{"formula": "the reaction cyclo[C(CH)CCCCHCH]* → cyclo[C(C)CCCCHCH]* + H* on Ru(10-15)", "xc": "harmonic transition-state theory on rev-vdW-DF2", "remark": "this method missed its lab check on barriers", "base-10 logarithm of the forward reaction rate constant in s⁻¹ at 200 °C": 6.5, "base-10 logarithm of the forward reaction rate constant in s⁻¹ at 300 °C": 7.8, "base-10 logarithm of the forward reaction rate constant in s⁻¹ at 400 °C": 8.7, "log10 k_b (s⁻¹ per site, unit coverages) at 300 °C": 6.7}
{"formula": "conversion of adsorbed MoO₂Br₂ and adsorbed aluminum into adsorbed MoO₂Br and adsorbed AlBr on Mo(111)", "xc": "harmonic transition-state theory on r2SCAN+rVV10//rev-vdW-DF2", "remark": "the same calculation in rev-vdW-DF2 missed its lab check on barriers", "base-10 logarithm of the per-site forward rate constant in s⁻¹ at 200 °C and unit coverages": 3.4, "base-10 logarithm of the per-site forward rate constant in s⁻¹ at 300 °C and unit coverages": 5.1, "base-10 logarithm of the per-site forward rate constant in s⁻¹ at 400 °C and unit coverages": 6.3, "log10 k_b (s⁻¹ per site, unit coverages) at 300 °C": 4.3}